{"compound": "clean Ru(0001)", "system": "(cyclopentadienyl)tris(dimethylamido)hafnium adsorbed on a full inhibitor layer of butanal (bound by butanal → C4H7O* + ½ H2; 3.8 per nm²), 1.57 nm² cell", "method": "rev-vdW-DF2//r2SCAN+rVV10", "remark": "not checked against measurements", "non-dissociative adsorption energy (negative if bound) [eV]": -0.59}
{"compound": "bare (100) face of TiN", "system": "SiH2I2 adsorbed, 1.16 nm² cell", "method": "rev-vdW-DF2//r2SCAN+rVV10", "remark": "not checked against measurements", "non-dissociative adsorption energy (negative if bound) [eV]": -2.19}